Calculated properties

Compound; System; Functional; Remark; Energy with respect to surface-adsorbed H [eV]
H absorbed interstitially below the stepped Ru(10-15) surface; adsorbate density 9.9 H nm⁻² (10/cell), lowest-energy position of the weakest-bound atom for depths from 2.15 to 4.3 Å, remaining adsorbates on the surface; r2SCAN+rVV10 on rescaled rev-vdW-DF2 geometries; the same calculation in rev-vdW-DF2 missed its lab check on pure metals; 0.77